First-principles data

reaction Ni(Me-amd)2* → Ni(CH3NC(CH3)NCH2)(Me-amd)* + H* on Al/Ni-terminated NiAl(110) precovered with 11.0 H per nm², 1.64 nm² cell, Me-amd: N,N'-dimethylacetamidinate; optB88-vdW//rev-vdW-DF2 (remark: the same calculation in rev-vdW-DF2 missed its lab check on clean surfaces' barriers); activation barrier relative to the adsorbed reactant 1.97 eV; TS energy vs. gas-phase reactant -1.62 eV
the reaction HCHO* → HCO* + H* on Mo(110) precovered with 2.3 acac per nm², 1.75 nm² cell, acac: acetylacetonate; optB88-vdW//rev-vdW-DF2 (remark: the same calculation in rev-vdW-DF2 missed its lab check on clean surfaces' barriers; the layer has a lower arrangement that the search missed); activation barrier relative to the adsorbed reactant 0.20 eV
reaction Rh(CH2CHCH2)(CO)2* → Rh(CH2CHCH2)(CO)* + CO* on Si-terminated MnP-type RhSi(011) (axes b < a < c) precovered with 3.8 CH2CHCH2 per nm², slab cell with a surface area of 1.58 nm²; optB88-vdW//rev-vdW-DF2 (remark: the same calculation in rev-vdW-DF2 missed its lab check on clean surfaces' barriers; the layer has a lower arrangement that the search missed; the layer rearranges into a higher form than its reference, and a lower one may exist); activation barrier relative to the adsorbed reactant 0.34 eV
dissociation of adsorbed CpH into adsorbed Cp and H on Al/Ru-terminated RuAl(110); r2SCAN+rVV10//rev-vdW-DF2 (remark: the same calculation in rev-vdW-DF2 missed its lab check; the slab's lower magnetic state isn't used); activation barrier relative to the adsorbed reactant 0.33 eV; TS energy vs. gas-phase reactant -1.94 eV
AlH(CH$_2$CHCH$_2$)* → Al(CH$_2$CHCH$_2$)* + H* on the Al-terminated Ni$_2$Al$_3$(10$\bar{1}$1) surface; RPBE//rev-vdW-DF2; activation barrier relative to the adsorbed reactant 0.33 eV
the reaction HCOOH* → COOH* + H* on Ir(211) precovered with 1.6 (Cp) per nm², 1.82 nm² cell; rev-vdW-DF2 (remark: this method missed its lab check on clean surfaces' barriers); activation barrier relative to the adsorbed reactant 0.16 eV; reverse activation barrier from the separately adsorbed products 1.27 eV
reaction vtms* → Si(CH3)2(CHCH2)* + CH3* on Al/Cu-terminated θ-CuAl2(101), vtms: vinyltrimethylsilane, SiC5H12; r2SCAN+rVV10//rev-vdW-DF2 (remark: the same calculation in rev-vdW-DF2 missed its lab check); activation barrier relative to the adsorbed reactant 1.28 eV; TS energy vs. gas-phase reactant 0.26 eV
MoO$_2$Cl$_2$(ads) → MoOCl$_2$(ads) + O(ads) on Mo$_3$Si(110) (Si termination, Si precoverage 8.9 nm⁻²), slab cell with a surface area of 1.35 nm²; RPBE//rev-vdW-DF2 (remark: an adsorbed state may be short-lived); activation barrier relative to the adsorbed reactant 0.46 eV
reaction HfCp(NH)Cl* → HfCp(NH)* + Cl* on Hf/N-terminated HfN(100); rev-vdW-DF2 (remark: this method missed its lab check); activation barrier relative to the adsorbed reactant 0.77 eV
surface reaction (CH3)2NNH2_ads → CH3N(CH2)NH2_ads + H_ads on Ru(0001) with 9.8 × 10¹⁴ cm⁻² of preadsorbed CO, 1.02 nm² cell; r2SCAN+rVV10//rev-vdW-DF2 (remark: the same calculation in rev-vdW-DF2 missed its lab check on clean surfaces' barriers; the layer rearranges into a higher form than its reference, and a lower one may exist); activation barrier relative to the adsorbed reactant 0.69 eV; change in transition-state energy from the clean surface, with both energies relative to the gas 0.44 eV
the reaction WOF4* → WOF3* + F* on Si-terminated tetragonal WSi2(112) precovered with 3.2 N(CH3)2 per nm², 1.24 nm² cell; optB88-vdW//rev-vdW-DF2 (remark: the same calculation in rev-vdW-DF2 missed its lab check on clean surfaces' barriers; DFT didn't follow the whole path); activation barrier relative to the adsorbed reactant 0.48 eV
SiH$_3$CH$_3$(ads) → SiH$_2$CH$_3$(ads) + H(ads) on Si-terminated NiSi$_2$(111), CH$_3$-precovered at 5.2 nm⁻², slab cell with a surface area of 1.15 nm²; rev-vdW-DF2 (remark: this method missed its lab check on clean surfaces' barriers); activation barrier relative to the adsorbed reactant 0.88 eV; reverse activation barrier from the separately adsorbed products 1.34 eV; TS energy vs. gas-phase reactant 0.61 eV; change in transition-state energy from the clean surface, with both energies relative to the gas 0.15 eV